Compound, Symmetry, Theory, Remark, Mixing enthalpy with respect to R3̄m Ca₃Cu₇MgZn and R3̄m Ca₃Cu₇ZnAg [meV per atom]
Ca₆Cu₁₄MgZn₂Ag, "R3m, #160", r²SCAN+rVV10, doubtful: it includes the strain energy of another functional's geometry, -1.760